Computed values

## cyclo[CCCH2CH2CCCH2CH] adsorbed on Ir(211)
rev-vdW-DF2 results
shortest adsorbate-to-substrate C–Ir bond distance: 2.05 Å
longest intra-adsorbate C-C bond length: 1.58 Å